Computed values

Within r²SCAN+rVV10, sulvanite-type copper vanadium selenide is found to have a shear modulus of 25 GPa and a Young's modulus of 62 GPa.

rhombohedral Sc2Ta2C3N (R-3m) was studied in r²SCAN, from the optical spectrum, where its plasma energy of the free electrons equals 4.02 eV.

Within HSE06 hybrid DFT, monoclinic zinc phosphate (C2) is found to have a calculated least direct gap of 5.18 eV, a density of 3.69 g/cm³ and an energy above competing phases of 48 meV/atom. Experimentally, Zn3(PO4)2 (monoclinic, C2/c) has a density of 3.83 g/cm³.

a (100)-oriented orthorhombic WMoSe2S2 surface (Pmma) was studied in r²SCAN+rVV10, where its surface energy equals 0.19 J/m².

Within r²SCAN+rVV10, Ba3P (P-31m) is found to have a plasma frequency along a of 2.01 eV, a plasma frequency along b of 2.01 eV, a plasma frequency along c of 1.76 eV and a highest plasma frequency of any direction of 2.01 eV.

Within HSE06+D3, rhombohedral TlNdO3 (R-3) (remark: 4f levels left out) is found to have a calculated least direct gap of 3.43 eV.

Within r²SCAN+rVV10, a (102)-oriented tetragonal NdBiBr surface (P4/nmm) is found to have a work function of 3.10 eV.

trigonal NaYCd2Te4 (P-3m1) (bands: hse06, direction: fastest, kelvin: 300, field: 100, length: 50) was studied in ensemble Monte Carlo (on r²SCAN's valleys corrected by HSE06), where its maximum drift velocity of electrons equals 0.63 10⁷ cm/s, its field at which electrons reach 90% of their maximum velocity equals 88 kV/cm, its drift velocity of electrons at 100 kV/cm equals 0.61 10⁷ cm/s, its mean energy of electrons at 100 kV/cm equals 0.153 eV, its mean velocity of electrons over their first 50 nm at 100 kV/cm equals 0.62 10⁷ cm/s and its electron mobility along the field by Monte Carlo equals 76 cm²/(V s).